Computed values

| Compound | Case | Method | Remark | Quadrupole coupling C_Q of ¹⁷O [MHz] |
|---|---|---|---|---|
| InGaZnO4 with an amorphous structure | O atom (bonded to 1 Ga and 3 Zn; 2.71 Å from the defect) at an O vacancy (charge +2; the missing O was bonded to 2 Ga and 1 Zn; nearest metals Zn at 1.8 Å, Ga at 2.2 Å, Ga at 2.3 Å, Zn at 2.9 Å and Zn at 3.4 Å) | LAK on r²SCAN geometries | such values missed their lab check; a learned potential made the glass | -1.46 |